Computed values

## amorphous Al2O3 on amorphous InGaZnO4, Al atom (bonded to 4 O at 1.74 to 1.81 Å; 3.0 Å from the defect's centre; 1.3 Å into the amorphous Al2O3 from the interface) at an O vacancy (charge +2; 2.0 Å into the amorphous Al2O3 from the interface) in a stack
r2SCAN ΔSCF on HSE06 geometries results
remark: atoms' shifts narrowly missed their lab check; one small model of the interface; includes a wider rearrangement of the stack; the frozen core made Al's shifts 12% off in test molecules; not converged with the cell's size
Al 2p core-level shift relative to the same atom in the defect-free structure: 0.64 eV

## metal-insulator-metal stack (amorphous HfO2, Ti3AlC(001) electrodes), Al atom (bonded to 7 Ti at 2.68 to 2.92 Å and 1 Hf at 2.75 Å; 3.8 Å from the defect's centre; 0.3 Å into the electrode from the electrode's outer plane) at Si on Hf's site (3.2 Å into the amorphous HfO2 from the electrode's outer plane) in a stack
PBEsol ΔSCF on r2SCAN geometries results
remark: atoms' shifts narrowly missed their lab check; one small model of the interface; the stack's own moments are left out; the frozen core made Al's shifts 12% off in test molecules
Al 2p binding energy shift with respect to the average peak position within the electrode without the defect: -0.55 eV
initial-state part of ΔEB(Al 2p) w.r.t. the mean EB of interior electrode sites with the defect absent: -0.38 eV
ΔEB(Al 2p), final-state component, with zero at the mean line inside the electrode of the defect-free stack: -0.17 eV

## Al2O3 on GaAs(001) (As-term.), Al atom (bonded to 3 O at 1.80 to 1.82 Å and 1 As at 2.41 Å; 0.9 Å into the amorphous Al2O3 from the interface) in a stack
r2SCAN ΔSCF on HSE06 geometries results
remark: atoms' shifts narrowly missed their lab check; one small model of the interface; the frozen core made Al's shifts 12% off in test molecules
core-level shift (CLS) of Al 2p from its mean binding energy at interior sites of the amorphous Al2O3: -0.98 eV

## alpha-Al2O3 (#167), nearest-neighbor C_Al–C_Al pair, charge +2, atom: Al with 6 O at 1.79 to 2.26 Å, 3.1 Å from the defect
PBEsol ΔSCF on r2SCAN geometries results
remark: such values missed their lab check, which had only other elements
EB(Al 2p) − EB(Al 2p, perfect crystal): 0.79 eV

## rhombohedral LaAlO3 (#167), H_i, charge -1, atom: Al with 6 O at 1.90 to 1.91 Å, 4.7 Å from the defect
PBEsol ΔSCF on r2SCAN geometries results
remark: such values missed their lab check, which had only other elements
EB(Al 2p) − EB(Al 2p, perfect crystal): -0.07 eV

## amorphous Al2O3 capacitor with TiN(001) electrodes and 5.2 excess O atoms per nm², Al atom (bonded to 5 O at 1.84 to 1.94 Å and 1 N at 2.11 Å; 2.0 Å into the amorphous Al2O3 from the electrode's outer plane) in a stack
r2SCAN ΔSCF results
remark: atoms' shifts narrowly missed their lab check; one small model of the interface; the stack has a lower, rebuilt form; the shift's zero is unsure by a few tenths of an eV; the frozen core made Al's shifts 12% off in test molecules
aluminum 2p binding energy minus its average over the amorphous Al2O3 region 3 to 5.5 Å away from the metal: -0.01 eV

## cubic AlAs, H_i, charge +1, atom: Al with 1 H at 1.84 Å and 3 As at 2.40 Å, 1.8 Å from the defect
HSE06 ΔSCF on r2SCAN geometries results
remark: such values missed their lab check, which had only other elements
EB(Al 2p) − EB(Al 2p, perfect crystal): 0.87 eV

## Al2O3 on In0.5Ga0.5As(001) with cation termination, Al atom (bonded to 4 O at 1.85 to 1.92 Å; 2.0 Å from the defect's centre; 4.6 Å into the amorphous Al2O3 from the interface) at an O vacancy (charge 0; 4.5 Å into the amorphous Al2O3 from the interface) in a stack
PBEsol ΔSCF on HSE06 geometries results
remark: atoms' shifts narrowly missed their lab check; one small model of the interface; the alloy is an ordered stand-in; the frozen core made Al's shifts 12% off in test molecules
Al 2p core-level shift relative to the same atom in the defect-free structure: -0.46 eV
initial-state part of the defect-induced Al 2p BE shift (same atom, with vs. without the defect): 0.23 eV
ΔEB^final(Al 2p), screening term only, vs. the same atom without the defect: -0.69 eV